r2SCAN with semicore states predicts that a Zn atom (bonded to 4 O at 1.93 to 2.07 Å) in low-density non-crystalline InGaZnO4 (mass density 4.75 g/cm³) (defect-free, melt-quenched sample 3) (remark: such values missed their lab check; a learned potential made the glass) has a quadrupole coupling C_Q of ⁶⁷Zn of 18.7 MHz.